crystal, case, method, remark, result
O vacancy with added NH near the a-La2O3/a-SiO2 interface, 0.5 Å into the amorphous La2O3 from interface 1, HSE06, one site in one model; a metastable level; the passivant doesn't stay bonded at the defect; its depth differs with its charge; this method missed its lab check, "ε(+2/+1) − E_VBM, a-La2O3 2.24 eV"
near-interface oxygen vacancy in a-La2O3/a-HfO2, "1.2 Å into the amorphous HfO2 from interface 2, at a site bonded to 3 Hf + 1 La", HISS, one site in one model; a metastable level in HSE06; the glass itself may hold the carrier; the same calculation in HSE06 missed its lab check, "ε(+1/0) − E_VBM, a-La2O3 4.42 eV"